DFT results

According to r²SCAN, an N atom (bonded to 6 Ti at 2.09 to 2.15 Å; 4.3 Å into the electrode from the electrode's outer plane) in a stack of monoclinic ZrO$_2$(010) sandwiched between TiN(001) electrodes with an excess of 5.5 O atoms/nm² (remark: one small model of the interface) has a ground-state QTAIM charge of N of -1.85 e.

At the transition-state theory on rev-vdW-DF2//r2SCAN+rVV10 level, MoCl5 adsorbed on a full inhibitor layer of aniline (bound by aniline + OH* → C6H6N* + H2O; 3.9 per nm²) on amorphous Ta2O5 with 4.7 OH per nm² (1.27 nm² cell, gas at 10 Pa) (remark: not checked against measurements; its electronic state is in doubt; one patch of a glass that a learned potential made; the adsorbed precursor is ionized, so this holds only at about one per cell; the slab has a lower form; with estimated vibrations) shows a log10(equilibrium coverage) of the molecularly adsorbed species at 400 °C, as a fraction of sites and with reactions neglected of -8.2.